Simulation summary

## low-density non-crystalline InGaZnO4 (mass density 5.24 g/cm³), O atom (neighbours Ga at 1.85 Å (which has 4 O), Ga at 1.88 Å (4 O), In at 2.23 Å (5 O); 2.75 Å from the defect) at interstitial H (charge -1; as H on metal; nearest metals In at 1.7 Å, Ga at 2.7 Å, Zn at 3.0 Å, Zn at 3.3 Å and Ga at 3.5 Å)
HSE06 on r2SCAN geometries results
remark: such values missed their lab check; a learned potential made the glass; usually not the lowest form at this charge
C_Q(¹⁷O): 5.71 MHz
EFG asymmetry parameter η: 0.63